Simulation summary

[r2SCAN meta-GGA] W4TiC5 (R-3m, No. 166), spin-unpolarized: density ρ = 13.61 g/cm³, cohesive energy per atom = 7.79 eV/atom, D(EF) = 0.14 per eV per atom
[r2SCAN meta-GGA] GaNiNb (Cmcm, No. 63): density ρ = 8.80 g/cm³, cohesive energy per atom = 5.06 eV/atom, D(EF) = 0.635 per eV per atom
[r2SCAN+rVV10] SrCsI2Cl (Pnma, No. 62): density ρ = 3.87 g/cm³, cohesive energy per atom = 3.55 eV/atom
[r2SCAN meta-GGA] AlGaGd (P63/mmc, No. 194): density ρ = 6.49 g/cm³, energy above the convex hull of competing phases = 24 meV per atom, cohesive energy per atom = 4.12 eV/atom, D(EF) = 0.39 per eV per atom